indium aluminum arsenide (InAl₃As₄) (space group P-43m) was studied in PBE, where its highest zone-centre vibration of the computed cell equals 351.4 cm⁻¹.
AlPO₄(001) (space group P2₁) (13.5 Å thick) was studied in PBE, where its mean distance to the nearest neighbour equals 1.584 Å, its distance between the film's outermost nuclei equals 10.14 Å and its shortest distance between two atoms equals 1.507 Å.
The (100) face of tungsten molybdenum nitride (WMoN₂) (space group Imm2) (4.3 Å thick) was studied in rev-vdW-DF2, where its work function equals 4.46 eV.
Within PET-OMat-S (machine-learned potential), Ag₂CuNiAu₄Sn₄ (space group C2/m) is found to have a formation energy of -0.10 eV/atom.
GeSi₂ (space group C2/m) was studied in HSE06@PBE, where its theoretical band gap equals 0.93 eV.
Within r2SCAN, In₅N₂P₃(11-20) (space group R3m) (7.8 Å thick) is found to have an ionization potential of 5.38 eV.
Within PBE, In2NAs (space group P3m1) is found to have a lattice constant a of 3.929 Å and a lattice constant c of 6.663 Å.
La₄O₂Se₃S (space group Pmc2₁) was studied in PBE (remark: doubtful: it includes the strain energy of another functional's geometry), where its energy of mixing from La2OS2 and La2OSe2 in the Pnma structure equals 3.726 meV/atom.